DFT results

crystal, space group, case, theory, interatomic distance between Si and the closest of the oxygen atoms neighboring it or its unrelaxed position [Å], Si–O stretching force constant for the nearest O among the neighbors of Si and of its initial site [eV/Å²], "2nd shortest Si–O distance, counting neighbors of Si and of its unrelaxed position [Å]", spring constant for stretching between silicon and the 2nd closest oxygen atom adjacent to it or to its initial position [eV/Å²], d(Si–O) for the 3rd closest O neighboring Si or its starting site [Å], k_stretch(Si–O) for the 3rd closest O to Si among those adjacent to it or to its initial site [eV/Å²]
monoclinic ZrO2, P21/c, "Si on Zr's site, neutral, Si relaxed off the site", PBEsol, 1.66, 18.3, 1.67, 16.7, 1.71, 12.0